CdCu2F9Tl3 (space group C2) was studied in r²SCAN+U, where its magnitude of the Cu spin magnetic moment with spin-orbit coupling equals 0.80 μ_B.
Within r2SCAN, HfMn4Ta (space group P-6m2) is found to have a magnitude of the Hf spin magnetic moment with spin-orbit coupling of 0.16 μ_B.
Ca2N4PuZr (space group P2/m) was studied in r2SCAN, where its magnitude of the Pu spin magnetic moment with spin-orbit coupling equals 3.42 μ_B.
Within r2SCAN, Co2La3Sn4 (space group C2/m) is found to have a magnitude of the Co spin magnetic moment with spin-orbit coupling of 1.71 μ_B.